Calculated properties

At the PBEsol level, HfTi$_4$W [Cmmm, No. 65] shows an energy of formation of 0.05 eV/atom.
According to r2SCAN, TiVO$_4$ [C2/m, No. 12] has an energy of formation of -2.97 eV/atom.
According to TM, Ti2W [P21/m] (remark: doubtful: it includes the strain energy of another functional's geometry) has an energy of formation of 0.03 eV/atom.
According to optB86b-vdW, Ag12AlSn3 [P4/mmm] (remark: doubtful: it includes the strain energy of another functional's geometry) has an energy of formation of -0.02 eV/atom.
At the PBEsol level, K$_2$Pd$_3$Se$_4$ [Fmmm, No. 69] shows an energy of formation of -0.69 eV/atom.
According to MACE-MPA-0+D3(BJ) (machine-learned potential), Zr$_2$Sn$_3$S$_7$Se$_3$ [Cm, No. 8] has an energy of formation of -0.91 eV/atom.
At the r²SCAN+SOC level, Ta4Pt4SiGe3 [Cm] shows an energy of formation of -0.40 eV/atom.
According to r2SCAN, Mo2WPt6Cu2Ni [Amm2] has an energy of formation of -0.26 eV/atom.